We ran RPBE//r2SCAN+rVV10 on the etch step (*O)2SiF2 + HCl(g) → (*O)SiClF2 + *OH (HCl breaking the Si-O back bond; once the site has reacted with 1 HF) on amorphous SiO₂ with an OH coverage of 4.1 nm⁻² (at a site where one Si atom starts bonded to F at 1.57, F at 1.58, O at 1.59, O at 1.61 Å, 1.45 nm² cell) (remark: r2SCAN+rVV10 missed its lab check on barriers; one patch of a glass that a learned potential made; one site of one small amorphous model; the surface is metastable, as it has a lower form) and found that its activation energy from the adsorbed state is 1.39 eV, its energy of the transition state relative to the isolated reactants is 1.36 eV and its reverse barrier is 1.28 eV.
When the reaction GeH3Cl(g) → GeH3* + Cl* (dissociative adsorption) at the two atoms of one dimer (bare Si and bare Si) on otherwise H-covered Si(001)-2×1 (2.36 nm² cell) is calculated with HSE06-D3(BJ)//r2SCAN+rVV10 with a ωB97M-V cluster correction (remark: r2SCAN+rVV10 missed its lab check on barriers), the activation energy from the adsorbed state is 0.21 eV, the ΔE‡ relative to separated reactants is -0.45 eV and the reverse barrier is 2.48 eV.